Calculated properties

Q: What does r2SCAN+D3(BJ)-ATM+SOC give for Ta substituting for Ti in Ti3AlC (Pm-3m) (1 in 24)?
A: The substitution energy is 0.74 eV.

Task: estimate the PBEsol result for a neutral W-on-Co antisite defect in CoRh₂W (Ama2) (32 atoms per supercell) (remark: doubtful).
Answer: net spin magnetisation per cell 2.273 μ_B